| Crystal | System | Method | Remark | I_IR per cell (E ⊥ surface) [km/mol] |
|---|---|---|---|---|
| low-cristobalite SiO2(101) (single-silanol coverage: 4.9 nm⁻²) | band of the rock of CH3 bonded to Si (the highest in wavenumber of 3 such; 3 modes per cell) at the reacting site before the step O-SiMe3* + Sn(NMe2)4 → O-Sn(NMe2)3* + SiMe3(NMe2) (earlier: SiMe3(NMe2) binds at O-H and loses NMe2 as HNMe2), 1.6 nm² supercell | DFT (PBEsol) | not checked against measurements | 37 |